Crystal, Space group, Theory, Remark, Magnetic moment [μB/atom]
barium difluoride, P21/m, DFT (PBE), -, 0.00
ScMgCo4 intermetallic, F-43m, DFT (r2SCAN), -, 0.94
ZrTiAsTe, P3m1, DFT (r2SCAN), the magnetic order is undecided, 0.32
LiOsO2(OH)2, Fdd2, DFT (r2SCAN), -, 0.00
zirconium chromium hydride (Zr5Cr2H13), I-4m2, DFT (r2SCAN), -, 0.00
strontium lanthanum ruthenium oxide (SrLaRuO4), I4mm, DFT (r2SCAN), the magnetic order is undecided, 0.14
rubidium antimonide (RbSb), P212121, HSEsol, -, 0.00
RuPI, P213, DFT (r2SCAN), -, 0.00
Cs2TlAsCl6, Fm-3m, r2SCAN+rVV10, -, 0.00
lanthanum zinc arsenide (LaZnAs), P63/mmc, DFT (PBE), -, 0.00
(C4H8O2)(Br2)2, P-1, r2SCAN+D4, -, 0.00
HfNbBe2B2, P63/mmc, DFT (r2SCAN), -, 0.00
Pt2SbSe2, P63/mmc, DFT (r2SCAN), -, 0.00
francium rubidium vanadium fluoride (FrRbV2F6), Fm-3m, r2SCAN+U, -, 0.00
TlOBr, R-3m, r2SCAN+rVV10, -, 0.00
Li2CdSnS4, I-42m, DFT (r2SCAN), -, 0.00